monoclinic RuTeSe (P2/m, No. 10), constrained to the FeTeSe lattice
functional: r2SCAN
mean nearest-neighbour distance: 2.461 Å
average of the 6 shortest interatomic distances from the Ru site: 2.484 Å

CdI2-type hafnium(IV) telluride, sheared by +0.75% between the [1-100] and [11-20] axes
functional: r²SCAN+D3(BJ)
mean nearest-neighbour distance: 2.874 Å
smallest first-neighbour distance of hafnium: 2.874 Å
longest Hf–neighbour distance in the first coordination sphere: 2.881 Å

rhombohedral Al2Ga3P4Sb (R3m, No. 160), under biaxial strain of -2.25% in the (11-20) plane, other dimensions fixed
functional: r2SCAN
mean nearest-neighbour distance: 2.345 Å
smallest first-neighbour distance of gallium: 2.310 Å
longest Ga–neighbour distance in the first coordination sphere: 2.585 Å

monoclinic W2NbS3Te3 (Cm, No. 8), under biaxial strain of +2.4% in the (100) plane, other dimensions fixed
functional: r²SCAN+D3(BJ)
mean nearest-neighbour distance: 2.512 Å
smallest first-neighbour distance of sulfur: 2.387 Å
longest S–neighbour distance in the first coordination sphere: 2.467 Å